| formula | space group | system | method | result |
|---|---|---|---|---|
| Mo3ReS8 | Imm2, no. 44 | - | PBE+D3(BJ) | longest distance from Mo to its first shell of neighbours 2.438 Å |
| Ta2WMo2 | C2/m, no. 12 | +1% biaxial strain in the (001) plane | GGA-PBEsol | longest distance from Mo to its first shell of neighbours 2.781 Å; strain normal to the (001) plane -1.081 % |
| TaW2Mo3 | Pm, no. 6 | +1.5% uniaxial strain along [100] | GGA-PBEsol | longest distance from Mo to its first shell of neighbours 3.225 Å; mean transverse strain -0.469 % |
| W2MoO9 | Cmmm, no. 65 | +2% uniaxial strain along [100] | GGA-PBE | longest distance from Mo to its first shell of neighbours 1.916 Å; mean transverse strain -0.269 % |
| ordered MoS1.5Se0.25Te0.25 | Pm, no. 6 | at 4 GPa | PBE+D3(BJ) | longest distance from Mo to its first shell of neighbours 2.683 Å; change in volume -5.838 % |
| MoReS3Se | Pmm2, no. 25 | -0.8% uniaxial strain along [010] | rev-vdW-DF2 | longest distance from Mo to its first shell of neighbours 2.543 Å; mean transverse strain 0.090 % |
| Ti3MoSi2C6 | C2, no. 5 | +1% biaxial strain in the (001) plane | r²SCAN | longest distance from Mo to its first shell of neighbours 2.007 Å; strain normal to the (001) plane -1.209 % |
| ZrMoO6 | Pmm2, no. 25 | -3% biaxial strain in the (100) plane | GGA-PBEsol | longest distance from Mo to its first shell of neighbours 1.948 Å; strain normal to the (100) plane 0.456 % |